Calculated properties

H-covered Si(001)-2×1, gain peak (mostly the Ge-H stretch of GeH bonded to two Si) in the infrared difference spectrum (after less before, reacting groups only, field normal to the surface, 20 cm-1 line width) of the step H* + H* → H2(g) (with both atoms from the first of two neighbouring top atoms that aren't dimerised (SiH-H and GeH-H); each site atom also has an outer H), 2.4 nm² cell / r²SCAN+rVV10 (remark: not checked against measurements; this method's intensities are noisy on Si and Ge, and weak ones by twofold or more; the product may have lower forms) / increase in I_IR per cell, reported as one line of the same peak amplitude 25 km/mol
bare α-quartz SiO2(0001), closed by siloxane bridges, gain peak (mostly the symmetric C-H stretch of CH3 bonded to C) in the infrared difference spectrum (after less before, reacting groups only, field normal to the surface, 20 cm-1 line width) of the step Hf(NEtMe)4 → Hf(NEtMe)3* + NEtMe*, 1.4 nm² cell / r²SCAN+rVV10 (remark: not checked against measurements; the product may have lower forms) / increase in I_IR per cell, reported as one line of the same peak amplitude 38 km/mol